compound	symmetry	theory	remark	top optical phonon [cm⁻¹]
Sb₄GaNAs₄	I4̄, tetragonal	MACE-MPA-0 (machine-learned potential)	doubtful: it relaxed to a cell whose proportions differ from the given one's by over 8%; without LO-TO splitting	309